First-principles data

bare Ru(0001), MoCl5 adsorbed on a full inhibitor layer of aniline (bound by aniline → C6H6N* + ½ H2; 1.9 per nm²), 1.57 nm² cell | transition-state theory on rev-vdW-DF2//r²SCAN+rVV10 (remark: not checked against measurements; its electronic state is in doubt; the inhibitors move aside, over an unknown barrier; with estimated vibrations) | Arrhenius activation energy of molecular desorption (400 °C): 3.78 eV | log10 of the rate constant of molecular desorption in s⁻¹ (250 °C): -17.8 | log10 of the rate constant of molecular desorption in s⁻¹ (400 °C): -9.7 | log10 of the rate constant of molecular desorption in s⁻¹ (550 °C): -4.5
free-standing (112) slab of tetragonal (P42/nmc) ZrO2 with 8 cation layers, 3 O removed from each face of the 37 Å² slab cell with 2 F added for each one, indexed using cell edges of 3.6, 3.6 and 5.2 Å | r²SCAN+rVV10 (remark: not checked against measurements) | energy of the crystal that it was cut from relative to the bulk monoclinic (P21/c) phase: 60.9 meV per cation
gas-phase ion-pair dissociation e⁻ + Nb(O)H2 → Nb(O)H⁺ + H⁻ + e⁻ | ωB97M-V//ωB97X-D3(BJ) (remark: not checked against measurements) | thermochemical threshold energy at 0 K: 9.69 eV
gas-phase dissociative electron attachment e⁻ + Sn(acac) → Sn + acac⁻, acac: acetylacetonato | r²SCAN-D4//ωB97X-D3(BJ) (remark: not checked against measurements; an atom's spin-orbit lowering may be too small) | thermochemical threshold energy at 0 K: 0.91 eV
a-InGaZnO (In:Ga:Zn = 2:2:1), Zn atom (bonded to 5 O; 2.60 Å from the defect) at interstitial H (charge +1; as a hydroxyl; nearest metals Ga at 2.3 Å, Zn at 2.6 Å, Ga at 2.9 Å, In at 3.1 Å and Ga at 3.2 Å) | r2SCAN (remark: such values missed their lab check; a learned potential made the glass; includes a lasting rearrangement of the glass) | quadrupole coupling C_Q of ⁶⁷Zn: 8.8 MHz | field-gradient asymmetry η: 0.81
sinoite (disilicon dinitride oxide), substitutional Sb impurity at the Si site (Sb(Si)), charge state +1 | r2SCAN (remark: such values missed their lab check) | initial-state O 1s binding-energy shift from the perfect crystal (one atom 1.9 Å from the defect's centre): 1.56 eV | initial-state N 1s binding-energy shift from the perfect crystal (mean over 3 atoms 1.9 Å from the defect's centre): 1.61 eV | initial-state N 1s binding-energy shift from the perfect crystal (mean over 2 atoms 3.2 Å from the defect's centre): 0.88 eV | initial-state O 1s binding-energy shift from the perfect crystal (one atom 3.3 Å from the defect's centre): 0.79 eV | initial-state N 1s binding-energy shift from the perfect crystal (one atom 3.5 Å from the defect's centre): 0.77 eV
elemental silicon (space group Fd-3m), Ta_i at the interstitial-type Frank partial, Burgers vector 1/3⟨111⟩, line along ⟨110⟩, fault plane (111), core structure: 5/7 ring, with every atom fourfold, one defect per 15.4 Å of line | HSE06 on r²SCAN geometries (remark: the same calculation in r2SCAN missed its lab check) | binding energy to the dislocation (positive if they attract, charge 0): 1.57 eV | binding energy to the dislocation (positive if they attract, charge +1): 1.47 eV
clean (0001) facet of Co, reaction [C2H3O2]* + MoCl5 → Cl* + [C2H3O2]MoCl4* at a full inhibitor layer of acetic acid (bound by AcOH → C2H3O2* + ½ H2; 6.8 per nm²), 10 Pa gas pressure, 1.47 nm² cell | transition-state theory on optB88-vdW//r²SCAN+rVV10 (remark: not checked against measurements; an unconfirmed saddle; each molecule is taken to wait as the bound ion; the adsorbed precursor is ionized, so this holds only at about one per cell; with estimated vibrations) | Arrhenius activation energy of the reaction from the adsorbed state (400 °C): 1.89 eV | log10 of the rate constant of the reaction from the adsorbed state in s⁻¹ (400 °C): -2.0 | log10 of the forward rate per site in s⁻¹, ignoring the reverse reaction (400 °C): -4.5
ruthenium monoaluminide (space group Pm-3m), isolated [110] nanowire with a diameter of 0.49 nm, made, 6 atoms/cell, cell formula Al3Ru3 | r2SCAN | share of the bulk's bonds lost in the ideal cut (bonds of up to 3.1 Å): 57 % | share of undercoordinated atoms in the ideal cut: 100 %
a-InGaZnO (In:Ga:Zn = 2:3:1), O atom (neighbours Ga at 1.81 Å (which has 3 O), Ga at 1.87 Å (4 O), In at 2.25 Å (5 O); 2.86 Å from the defect) at an O vacancy (charge +1; the missing O was bonded to 2 Ga and 1 Zn; nearest metals Ga at 1.8 Å, Ga at 1.8 Å, Zn at 2.7 Å, Ga at 3.5 Å and Zn at 3.5 Å) | HSE06 on r²SCAN geometries (remark: not checked against measurements; a learned potential made the glass; this form is never the stable one in HSE06) | isotropic ¹⁷O hyperfine coupling: -20.3 MHz | principal ¹⁷O hyperfine value (smallest in size): -7.0 MHz | principal ¹⁷O hyperfine value (middle in size): -7.4 MHz | principal ¹⁷O hyperfine value (largest in size): -46.5 MHz
water attack on the SiN_x model cluster Si(NHSiH3)(OH)2-NHSiH3 in the aqueous phase with rupture of the Si–N bond, pure water, 3 explicit water molecules added, via the associative pathway | ωB97M-V/SMD//B3LYP-D4 (remark: this method missed its lab check; ωB97M-V's Si-N barriers are far below those from measured etch rates) | gas-phase electronic part of the Gibbs energy barrier at 25 °C: 38.2 kJ/mol | continuum solvation part of the Gibbs energy barrier at 25 °C: -7.1 kJ/mol | zero-point part of the Gibbs energy barrier at 25 °C: 7.0 kJ/mol | thermal enthalpy part of the Gibbs energy barrier at 25 °C: -8.6 kJ/mol | entropic (-TΔS) part of the Gibbs energy barrier at 25 °C: 64.3 kJ/mol
reaction SiF(OSiH3)3 + H3PO4 → SiF(OSiH3)2(OP(O)(OH)2) + SiH3(OH) in aqueous solution, 1 mol dm⁻³ in pure water, undissociated forms, no explicit solvent | r²SCAN-D4/SMD//B3LYP-D4 (remark: checked against only a few measurements) | Gibbs energy of reaction at 25 °C: 16.6 kJ/mol
niobium trialuminide (space group I4/mmm), interstitial O atom (O(i)), most favorable position, O surrounded by 5 Al and 1 Nb atoms, supplied by H2O decomposition with H2 evolution | r²SCAN+rVV10 on rescaled r²SCAN geometries (remark: not checked against measurements) | solution energy (without zero-point energy): 0.81 eV | solution energy (with zero-point energy from r2SCAN): 0.57 eV
BH2F* → BHF* + H* on W(110) | harmonic transition-state theory on RPBE//rev-vdW-DF2 | log10 of the forward rate constant in s⁻¹ (200 °C): 13.0 | log10 of the forward rate constant in s⁻¹ (300 °C): 13.1 | log10 of the forward rate constant in s⁻¹ (400 °C): 13.1 | log10 of the backward rate constant in s⁻¹ (300 °C, per site at unit coverages): 8.4 | log10 of the reaction probability per collision from the gas (300 °C): 0.0
the reaction SiCH3* → CH3* + Si* on Si-terminated ZrSi2(021) (axes c < a < b) | r²SCAN+rVV10//rev-vdW-DF2 (remark: the same calculation in rev-vdW-DF2 missed its lab check) | activation barrier from the adsorbed reactant: 1.84 eV
(211)-oriented diplatinum silicide surface (space group I4/mmm), outer planes as cut: Pt/Si/Pt/Pt at depths of 0.0/0.4/0.8/1.7 Å, axes: 4.0 × 4.0 × 6.0 Å | rev-vdW-DF2 (remark: not checked against measurements) | surface energy: 2.01 J/m²